{"formula": "Al at the coincidence boundary between W (001) and TiN (001)", "case": "Γ = 1/0.80 atoms/nm², 8:9 interface supercell, twisted by 45°, TiN lattice strained -0.2% and -0.2%", "xc": "r2SCAN meta-GGA", "remark": "not checked against measurements; an idealized interface, with no sites tried inside the TiN", "free-surface segregation energy from a substitutional site in bulk W (negative if bound) (solute on the TiN fracture surface) [eV]": 1.12}